Simulation summary

HSE06 gives C_O in a-TiO (atomic ratio Ti:O = 33.3:66.7) (averaged over sites) (remark: this method failed its lab check; a learned potential made the glass; only 2 of 6 sites gave a value) an effective correlation energy U for charge state 0 of 0.70 eV and an effective correlation energy U for charge state -1 of -1.14 eV.